First-principles data

SiC (P6_3mc), nickel on the silicon sublattice at the Si core of a basal 90° Shockley partial, 4H polytype, Burgers vector 1/3⟨1-100⟩, line along ⟨11-20⟩, glide plane (0001), core structure: glide set, with the double-period reconstruction, one defect per 12.3 Å of line | HSE06 on r2SCAN geometries (remark: not checked against measurements) | transition level above the bulk valence band (-1/-2, in the bulk): 2.28 eV
gallium arsenide GaAs (F-43m), Si_As at the Ga core of the 30° Shockley partial dislocation, Burgers vector 1/6⟨112⟩, line along ⟨110⟩, glide plane (111), core structure: glide set, with its core atoms paired along the line, one defect per 16.0 Å of line | HSE06 on r2SCAN geometries (remark: not checked against measurements; includes the potential of a charged line, which depends on the cell) | transition level above the bulk valence band (+1/-1, at the core): 0.69 eV
Si (Fd-3m), interstitial Al at the Frank partial of vacancy type, Burgers vector 1/3⟨111⟩, line along ⟨110⟩, fault plane (111), core structure: 5/7 ring, with every atom fourfold, one defect per 15.4 Å of line | r2SCAN (remark: not checked against measurements) | transition level above the bulk valence band (+1/0, at the core): 0.25 eV | transition level above the bulk valence band (0/-1, at the core): 0.48 eV